DFT results

We ran optB88-vdW on Sn2PbSrO6 (I-42m) (remark: doubtful: the cell and its end members may not have kept one structure) and found that its energy of mixing from SrSnO3 and PbSnO3 in the I4/mcm structure is -1.363 meV/atom.